Computed values

Calculations on the P_Si defect near the polar-face SiO2/4H-SiC interface (site bound to 4 C in 4H-SiC, 1.4 Å from interface 2, where its (000-1) carbon face meets SiO2) with HSE06 hybrid DFT (remark: one site in one model; shallow levels aren't counted) yield a charge state of lowest formation energy for E_F from E_v to E_c of 4H-SiC of 1 e.
With PBEsol on HSE06 geometries, we obtain for a gallium substitutional on germanium paired with an aluminum substitutional on germanium in argutite (germanium dioxide) (charge state -1, total spin 1/2, point group approx. Cs) a sum of Al atomic spin populations of -0.01 electrons, a sum of Ga atomic spin populations of 0.00 electrons, a sum of Ge atomic spin populations of -0.03 electrons and a sum of O atomic spin populations of 1.03 electrons.
With r2SCAN ΔSCF on r2SCAN+rVV10 geometries, we obtain for a Cl atom (in Cl3V; bonded to V; accepting an H bond from O; one of 2 alike) of the adsorbed product of the step O-H* + VCl4 → O-VCl3* + HCl on α-cristobalite SiO2(101) with 4.9 single silanols per nm² (coverage 0.61 per nm²) (remark: not checked against measurements; the product may have lower forms) a ΔBE(Cl 2p3/2) vs. Cl bonded to H in HCl(g) of -2.78 eV, an initial-state contribution to the Cl 2p3/2 core-level shift relative to Cl bonded to H in gas-phase HCl of -0.32 eV and a final-state contribution to the Cl 2p3/2 core-level shift relative to Cl bonded to H in gas-phase HCl of -2.46 eV.
With HSE06 on r2SCAN+rVV10 geometries, we obtain for zinc blende AlN with Ga on 8.33% of the cation sites and La on 8.33% of the cation sites (stress-free, one quasi-random Al40Ga4La4N48 cell) (remark: not checked against measurements) an energy difference from the wurtzite phase, E − E_wurtzite of 48.8 meV per formula unit.
Calculations on Ga_As substitutional defect in the As core of a pure-edge Lomer dislocation in GaAs (gallium arsenide) in F-43m (Burgers vector 1/2⟨110⟩, line along ⟨110⟩, glide plane (001), core structure: 5/7 ring, one defect per 16.0 Å of line) with r2SCAN meta-GGA (remark: this method missed its lab check in Si; may be much too strong, as the cell's other dislocations add to the shear; includes the potential of a charged line, which depends on the cell; the crystal between the cell's cores is strongly sheared) yield a binding energy to the dislocation in charge state -1 (positive = attractive) of 0.95 eV and a binding energy to the dislocation in charge state -2 (positive = attractive) of 1.50 eV.
With r2SCAN meta-GGA, we obtain for the coherent twin boundary with (111) as the twin plane in AlSb (aluminum antimonide) in F-43m (ortho-twin) a normal displacement across the fault (positive for expansion) of 0.014 Å and an electron potential energy discontinuity at the fault, positive if higher on the cation-face side of 0.003 eV.
With rev-vdW-DF2//r2SCAN+rVV10, we obtain for the etch step COF2(g) → COF (on 1 Al and 1 O) + F (on 1 Al) (COF2 breaking its C-F bond) on clean (1-102) face of α-phase Al2O3 (1.22 nm² surface cell) (remark: not checked against measurements) an initial-state adsorption energy E_ad (negative for binding) of -0.39 eV and a reaction energy from separated reactants to product of -2.48 eV.
With r2SCAN-D4/SMD//B3LYP-D4, we obtain for the cleavage of the In–P bond by aqueous OH⁻ in the InCl2(H2O)-PH2 cluster model of InP (with 3 extra water molecules treated explicitly, 1 mol L⁻¹ etchant, via hydrolysis) (remark: this method missed its lab check; includes the metal's uptake of water; the metal may hold too few waters) a G(product complex) − G(separated reactants) at 25 °C of -19.1 kJ/mol.
Calculations on an In atom (bonded to 5 O; 2.75 Å from the defect) at two interstitial H from a split H2 (charge 0; as one H on metal and a hydroxyl; the metals nearest to either H are Zn at 1.6 Å, Zn at 2.4 Å, In at 2.5 Å, Zn at 2.6 Å and In at 2.7 Å) in amorphous oxide of In and Zn in the atomic ratio 2:1 with r2SCAN meta-GGA (remark: not checked against measurements; a learned potential made the glass; with the core hole its sign may differ) yield an initial-state contribution to the In 1s binding energy shift from the average over In atoms in the defect-free film of -0.01 eV and a ΔE_B(In 1s, initial state) with respect to the same site in the defect-free cell of -0.03 eV.
With ωB97X-D3(BJ), we obtain for the transition state of the gas-phase ligand exchange TaH2I3 + SiH4 → TaH3I2 + SiH3I (singlet path) a Ta-I distance (breaking bond) of 2.83 Å, an order of the breaking tantalum-iodine bond from Mayer analysis of 0.63, a Si-H distance (breaking bond) of 1.68 Å, an order of the breaking silicon-hydrogen bond from Mayer analysis of 0.44, a Ta···H separation in the nascent bond of 1.85 Å and a Ta–H Mayer bond order (forming bond) of 0.44.
Calculations on B on Si's site next to Sc on Si's site in 4H-SiC in P63mc (4H polytype, charge -1, spin 1/2, on the hexagonal site of Si and the quasi-cubic site of Si, about Cs symmetry, nucleus: Si with 4 C at 1.87 to 1.89 Å, 4.53 Å from the atom with the most spin, mean of 2 alike) with r2SCAN on HSE06 geometries yield a net spin within the atom's Voronoi cell of 0.010 electrons.
With optB88-vdW//rev-vdW-DF2, we obtain for CH3CH(CH3)NCH on (010)-oriented NiSi with a mixed Ni/Si terminating layer (crystal axes chosen so that b < a < c) (remark: the same calculation in rev-vdW-DF2 missed its lab check) a formation energy relative to CH4(g), NH3(g) and H2(g) of 2.22 eV.
Calculations on aqueous Si-N scission with H3PO4 as the etching species (SiF3-NHBH2 cluster for SiBN) (associative attack at 1 molar etchant, with 3 more water molecules included explicitly) with ωB97M-V/C-PCM//B3LYP-D4 (remark: this method missed its lab check) yield a G_rel of the reactant complex (RC) at 25 °C, with the infinitely separated reactants set to zero of 32.3 kJ/mol, a free energy of the Si–O bond-forming transition state TS1 relative to the isolated reactants at 25 °C of 35.3 kJ/mol, a ΔG of the first intermediate (adduct) vs. separated reactants at 25 °C of 13.8 kJ/mol, a TS2 free energy referenced to the free reactants (H-transfer step, T = 25 °C) of 71.3 kJ/mol, a ΔG(separated reactants → adduct Int2) at 25 °C of 34.9 kJ/mol and a G(product complex) − G(separated reactants) at 25 °C of -18.0 kJ/mol.
With r2SCAN meta-GGA, we obtain for an O atom (bonded to 2 In and 2 Ga; to 3 In and 1 Ga without the defect; 2.03 Å from the defect) at an O vacancy (charge +2; the missing O was bonded to 2 In and 1 Ga; nearest metals Ga at 2.0 Å, In at 2.2 Å, In at 2.6 Å, In at 3.0 Å and Ga at 3.4 Å) in amorphous oxide of In and Ga in the atomic ratio 2:1 (remark: such values missed their lab check; a learned potential made the glass) a ¹⁷O quadrupolar coupling constant C_Q of 2.75 MHz and an EFG asymmetry parameter η of 0.70.
Calculations on a surface Ir atom (bonded to 9 Ir, and to O and C of the adsorbate; 1.2 Å below the adsorbate-free surface's top heavy atom) beside intact adsorbed Co(CO)3(NO) on p(2×2)-O/Ir(111) (0.25 ML, fcc hollow) (surface concentration Γ = 0.98 nm⁻²) with r2SCAN ΔSCF on r2SCAN+rVV10 geometries (remark: its lab check passed, but had no case like this; partly dissociated, with a bond stretched by over 18%; at best metastable, as a reacted form is lower) yield a binding energy of the Ir 4f7/2 photoemission line (zero at the Fermi level, calibrated using one measured line) of 60.39 eV, an Ir 4f7/2 core-level shift with respect to the substrate line of -0.42 eV, an initial-state component of the Ir 4f7/2 binding energy shift with respect to the substrate line of -0.44 eV and an Ir 4f7/2 core-level shift from the substrate line (final-state part only) of 0.02 eV.
With HSE06 on r2SCAN geometries, we obtain for an O atom (bonded to 3 Ga; 3.57 Å from the defect) at an O vacancy (charge 0; the missing O was bonded to 1 In, 1 Ga and 2 Zn; nearest metals Zn at 1.6 Å, Zn at 1.7 Å, In at 2.2 Å, Ga at 2.4 Å and Zn at 2.8 Å) in amorphous In-Ga-Zn-O (In:Ga:Zn = 1:3:6) (remark: such values missed their lab check; a learned potential made the glass) a ¹⁷O quadrupolar coupling constant C_Q of 4.65 MHz.
Calculations on a t-Hf0.5Zr0.5O2 (001) slab in vacuum (P42/nmc, 6 cation layers) (indices defined for lattice constants 3.6, 3.6, 5.2 Å, hafnium and zirconium occupying alternate planes, double-sided adsorption with 1 HF per side in a 26 Å² cell) with r2SCAN+rVV10 (remark: not checked against measurements; the film left that phase as it relaxed, and what it became depends on the search; sensitive to the arrangement of H) yield an average metal–fluorine bond distance for F bonded to 2 cations on the side with the lower vacuum level of 2.13 Å, an average Bader charge of F bonded to 2 cations at the surface with the lower vacuum level of -0.76 e, an average metal–oxygen bond distance for O bonded to 2 cations on the side with the lower vacuum level of 1.99 Å, an average Bader charge of O bonded to 2 cations at the surface with the lower vacuum level of -1.26 e, an average metal–oxygen bond distance for O bonded to 3 cations on the side with the lower vacuum level of 2.09 Å and an average Bader charge of O bonded to 3 cations at the surface with the lower vacuum level of -1.31 e.
Calculations on a V atom (in Cl2OV; bonded to O and 2 Cl, and to N of the surface) of the adsorbed product of the step N-H* + VOCl3 → N-VOCl2* + HCl on (0001)-oriented β-Si3N4 with surface concentrations of 6.0 × 10¹⁴ NH2/cm² and 6.0 × 10¹⁴ NH/cm² (surface concentration Γ = 0.67 nm⁻²) with r2SCAN on r2SCAN+rVV10 geometries (remark: the product may have lower forms) yield a ground-state q_Bader(V) of 1.99 e.
Calculations on an ordered monolayer of the sulfonic acid C12H26O3S (R-SO3H → RSO3* + ½ H2, R = dodecyl) on adsorbate-free Ta(110) surface (Γ = 4.35 molecules nm⁻², 1/cell) with rev-vdW-DF2 (remark: this kind of calculation missed its lab check) yield a height of the monolayer's topmost atom above that of the uncoated surface, excluding hydrogen atoms of 15.5 Å.
Calculations on an iron substitutional on molybdenum in MoSi2 (molybdenum disilicide) in I4/mmm (chemical potentials bounded by the elemental phases or spontaneous vacancy formation, competing compounds not considered) with r2SCAN meta-GGA (remark: not checked against measurements; may not be converged with the cell's size) yield a dissolution energy of Fe from bulk Fe (Mo-rich) of 1.74 eV and a dissolution energy of Fe from bulk Fe (Si-rich) of 0.33 eV.
With r2SCAN+rVV10, we obtain for the etch step *InCl + HCl(g) → *InCl-Cl + H (on 1 As) (HCl splitting its H-Cl bond; once the site has reacted with 1 HCl) on uncovered In0.5Ga0.5As (110) crystal face (1.46 nm² surface cell) (remark: its k-points omit Γ, so the gap may be too wide; the alloy is an ordered stand-in) a calculated electronic gap of the starting thin slab model, counting surface states of 1.65 eV.
Calculations on Pd migration by the vacancy mechanism in NbC in Fm-3m (on C's site, paired with a vacancy of C) with PBEsol on r2SCAN geometries (remark: not checked against measurements; the ideal crystal is unstable in this method) yield an E_b(solute–vacancy), with E_b > 0 for attraction of 0.00 eV.
With HSE06 on r2SCAN+rVV10 geometries, we obtain for wurtzite-structure AlN containing 8.33 at.% magnesium and 8.33 at.% hafnium relative to total cations (ε = +3% (biaxial), (0001) film, Al40Mg4Hf4N48 SQS supercell, collective wurtzite-to-wurtzite inversion via the layered-hexagonal geometry) a calculated band gap (at the transition state) of 3.2 eV.
With r2SCAN meta-GGA, we obtain for a carbon substitutional on nitrogen paired with a boron substitutional on aluminum in wurtzite aluminum nitride (charge +2, Cs symmetry, atom: the defect's B, with 2 N and 1 C as neighbours) an on-site force constant along the stiffest axis (all other atoms fixed) of 38.2 eV/Å², a self-force constant along the middle principal axis with the rest of the lattice frozen of 26.6 eV/Å² and an on-site force constant along the softest direction (all other atoms fixed) of 15.1 eV/Å².